{"compound": "AuAsTe", "space_group": "Pca21, No. 29", "method": "r2SCAN+D3(BJ)", "calculated minimum direct band gap [eV]": 0.522}
{"compound": "Ca2N", "system": "(11-20) film, about 7 Å thick", "method": "GGA-PBEsol", "cell length a [Å]": 6.178, "b-axis length [Å]": 6.669, "average nearest-neighbor distance [Å]": 2.219, "thickness between the outermost atoms [Å]": 5.361}
{"compound": "Ni5PdFe2", "space_group": "Pbam, No. 55", "method": "GGA-PBEsol", "formation energy per atom [eV/atom]": -0.1}
{"compound": "AlY3(111) surface", "space_group": "Pm-3m, No. 221", "system": "5.4 Å film", "method": "SCAN+rVV10", "workfunction [eV]": 3.7}
{"compound": "HgAg2SiSTe3", "space_group": "Cm, No. 8", "method": "HSE", "calculated energy band gap [eV]": 1.1}
{"compound": "In5IrZr", "space_group": "P4/mmm, No. 123", "system": "neutral antisite zirconium on the indium sublattice (12-fold site), 28-atom cell, from the pure elements", "method": "vdW-DF2", "remark": "doubtful: it includes the strain energy of another functional's geometry", "defect formation enthalpy ΔHf [eV]": -0.8}
{"compound": "BaMnP", "space_group": "P4/nmm", "system": "(100) surface, 5.7 Å film", "method": "r²SCAN", "net magnetization [Bohr magnetons per atom]": 0.7}
{"compound": "AgScTe2(10-10) surface", "space_group": "P-3m1, No. 164", "system": "10.8 Å film", "method": "r²SCAN", "E_vac − E_VBM [eV]": 5.3}